Simulation summary

r2SCAN+rVV10 run on Y₂P [No. 166] finished: ε1 at 633 nm = -0.30, dielectric loss factor ε″ at 633 nm wavelength = 5.8
r2SCAN run on Y₂NiSi [No. 11] finished: ε1 at 633 nm = 1.6, dielectric loss factor ε″ at 633 nm wavelength = 17
r2SCAN run on Ni₄PdIn [No. 216] finished: ε1 at 633 nm = -8.5, dielectric loss factor ε″ at 633 nm wavelength = 17
r2SCAN run on Ti₄WCo₅ [No. 123] finished: ε1 at 633 nm = 13, dielectric loss factor ε″ at 633 nm wavelength = 21
r2SCAN+rVV10 run on AgSe₄ [No. 14] finished: ε1 at 633 nm = -2.8, dielectric loss factor ε″ at 633 nm wavelength = 11
r2SCAN run on BaSr₇Nb₈O₂₄ [No. 221] finished: ε1 at 633 nm = -1.5, dielectric loss factor ε″ at 633 nm wavelength = 0.30
r2SCAN run on Ti₄AgGaC₂ [No. 194] finished: ε1 at 633 nm = 3.7, dielectric loss factor ε″ at 633 nm wavelength = 14
r2SCAN run on MgNi5Zn4 [P4/mmm] finished: ε1 at 633 nm = -8.1, dielectric loss factor ε″ at 633 nm wavelength = 14
r2SCAN run on La₃Mg₃Pt₂Cu [No. 189] finished: ε1 at 633 nm = -8.8, dielectric loss factor ε″ at 633 nm wavelength = 17
r2SCAN run on MnPd₅In₄ [No. 123] finished: ε1 at 633 nm = -6.2, dielectric loss factor ε″ at 633 nm wavelength = 7.3
r2SCAN run on SrNiIrZn [No. 160] finished: ε1 at 633 nm = -0.04, dielectric loss factor ε″ at 633 nm wavelength = 13
r2SCAN run on Hf₂Ru₅B₂Sb [No. 127] finished: ε1 at 633 nm = 16, dielectric loss factor ε″ at 633 nm wavelength = 20
r2SCAN run on Sc₂Cu₄Be₃ [No. 69] finished: ε1 at 633 nm = -6.4, dielectric loss factor ε″ at 633 nm wavelength = 12
r2SCAN+rVV10 run on CaInSnBi [No. 47] finished: ε1 at 633 nm = -19, dielectric loss factor ε″ at 633 nm wavelength = 20
r2SCAN run on CaLa₂Rh₂ [No. 127] finished: ε1 at 633 nm = -0.41, dielectric loss factor ε″ at 633 nm wavelength = 20
r2SCAN run on Ni₃Rh [No. 12] finished: ε1 at 633 nm = -15, dielectric loss factor ε″ at 633 nm wavelength = 28
r2SCAN run on CaRh₂Ga₃ [No. 191] finished: ε1 at 633 nm = -7.3, dielectric loss factor ε″ at 633 nm wavelength = 13
r2SCAN run on In₂RhS₄ [No. 74] finished: ε1 at 633 nm = 6.8, dielectric loss factor ε″ at 633 nm wavelength = 3.4
r2SCAN run on Pd [No. 229] finished: ε1 at 633 nm = -17, dielectric loss factor ε″ at 633 nm wavelength = 14
r2SCAN run on ordered Mg₀.₆₂₅Zn₀.₃₇₅ [No. 193] finished: ε1 at 633 nm = -34, dielectric loss factor ε″ at 633 nm wavelength = 17
r2SCAN run on CeIrAlH₂ [No. 194] finished: ε1 at 633 nm = -0.37, dielectric loss factor ε″ at 633 nm wavelength = 10
r2SCAN run on ScNiRuP2 [I-4m2] finished: ε1 at 633 nm = 2.0, dielectric loss factor ε″ at 633 nm wavelength = 19
r2SCAN run on LaIrAl4 [Pmma] finished: ε1 at 633 nm = 4.4, dielectric loss factor ε″ at 633 nm wavelength = 29
r2SCAN run on Zn₃Ga₄Al [No. 166] finished: ε1 at 633 nm = -43, dielectric loss factor ε″ at 633 nm wavelength = 26
r2SCAN run on Sc6PdAs2Se3 [C2/m] finished: ε1 at 633 nm = 4.2, dielectric loss factor ε″ at 633 nm wavelength = 5.9
r2SCAN run on Y₅RuPd₄ [No. 123] finished: ε1 at 633 nm = -5.8, dielectric loss factor ε″ at 633 nm wavelength = 11
r2SCAN run on Co₃PtN [No. 221] finished: ε1 at 633 nm = 1.3, dielectric loss factor ε″ at 633 nm wavelength = 26
r2SCAN run on Ta₆WAl [No. 200] finished: ε1 at 633 nm = -6.7, dielectric loss factor ε″ at 633 nm wavelength = 26
r2SCAN run on PdIn [No. 12] finished: ε1 at 633 nm = -7.3, dielectric loss factor ε″ at 633 nm wavelength = 11
r2SCAN run on Mg₈Ni₂Ir [No. 12] finished: ε1 at 633 nm = -6.1, dielectric loss factor ε″ at 633 nm wavelength = 18
r2SCAN run on ScRuSb₂ [No. 129] finished: ε1 at 633 nm = -2.6, dielectric loss factor ε″ at 633 nm wavelength = 19
r2SCAN run on Co₃Ni [No. 187] finished: ε1 at 633 nm = -8.5, dielectric loss factor ε″ at 633 nm wavelength = 32